{"compound": "AlN", "system": "B_Al-Hf_Al pair, charge 0, spin 1/2, about C1 symmetry, nucleus: B with 4 N at 1.58 to 1.71 Å, part of the defect, 3.16 Å from the atom with the most spin", "method": "PBEsol on HSE06 geometries", "isotropic ¹¹B hyperfine coupling constant [MHz]": 57.7, "¹¹B anisotropic hyperfine constant b (A∥ = a + 2b) [MHz]": 2.44, "e²qQ/h for ¹¹B [MHz]": -0.52, "spin-up minus spin-down electron count in the atom's Voronoi cell [electrons]": 0.029}
{"compound": "monoclinic ZrO2", "space_group": "P21/c, #14", "system": "Mo_Zr defect, charge -1, spin 3/2, about C1 symmetry, nucleus: O with 2 Zr at 2.00 to 2.13 Å and 1 Mo at 2.03 Å, 2.03 Å from the atom with the most spin", "method": "HSE06", "isotropic ¹⁷O HFCC [MHz]": 1.12, "anisotropic ¹⁷O hyperfine coupling constant b (A∥ = a + 2b) [MHz]": 1.75, "¹⁷O NQCC [MHz]": -1.39, "η_Q": 0.50, "spin-up minus spin-down electron count in the atom's Voronoi cell [electrons]": 0.088, "l = 0 projected spin population in the atom's PAW sphere [electrons]": -0.001}